Computed values

compound  system  functional  remark  result
(101)-oriented alpha-cristobalite SiO2 with a silanol number of 4.9 OH/nm2 (all single silanols)  reaction O-H* + O-SiH3* → (O)2SiH2* + H2 (later ligand exchange; following O-H* + SiH3(NiPr2) → O-SiH3* + HNiPr2; the grafted Si is bonded to one O of the surface), 1.63 nm² cell  transition-state theory on rev-vdW-DF2//r²SCAN+rVV10  r2SCAN+rVV10 missed its lab check on barriers  log10 of the rate constant of crossing the barrier in s⁻¹ (100 °C) -9.0; log10 of the rate constant of crossing the barrier in s⁻¹ (200 °C) -4.8; log10 of the rate constant of crossing the barrier in s⁻¹ (300 °C) -2.0; log10 of the rate constant of crossing the barrier in s⁻¹ (400 °C) 0.0
β-Si3N4(0001) slab with 6.0 NH2 and 6.0 NH surface sites per nm²  reaction N-H* + PO(OMe)3 → N-PO(OMe)2* + MeOH (first ligand exchange), 1.50 nm² cell  transition-state theory on HSE06-D3(BJ)//r²SCAN+rVV10 with a ωB97M-V cluster correction  r2SCAN+rVV10 missed its lab check on barriers  log10 of the rate constant of crossing the barrier in s⁻¹ (from the adsorbed state, 100 °C) -11.6; log10 of the rate constant of crossing the barrier in s⁻¹ (from the adsorbed state, 200 °C) -6.6; log10 of the rate constant of crossing the barrier in s⁻¹ (from the adsorbed state, 300 °C) -3.4; log10 of the rate constant of crossing the barrier in s⁻¹ (from the adsorbed state, 400 °C) -1.1